{"formula": "tetragonal Sr₄ZnCdGe₄O₂S₁₂", "sg": "P4̄", "xc": "SevenNet-0 (machine-learned potential)", "energy of formation [eV/atom]": -1.26}